clean TiN(100) versus amorphous Al2O3 with a surface OH density of 7.2 per nm², initial uptake of bis(tert-butylimido)bis(dimethylamido)molybdenum after the inhibitor butanal (100 Pa; a layer with a one-molecule gap in each cell wherever it stays), precursor gas at 10 Pa by transition-state theory on optB88-vdW//r2SCAN+rVV10 (no better than guessing on published processes) (remark: r2SCAN+rVV10 missed its lab check on sticking probabilities; first steps on ideal surfaces, not a film's selectivity; one patch of a glass that a learned potential made; the limits are for a further step that takes 1 s or no time; the slab has a lower form; this approach missed its lab check on selectivity; uptake on Al2O3 is rough; uptake on TiN(100) is rough) -> lower bound of log10 of the TiN(100)-to-Al2O3 uptake-rate ratio at 350 °C -23.7, upper limit of the common logarithm of the ratio of the uptake rate on the (100) surface of TiN to that on Al2O3 at 350 °C -21.3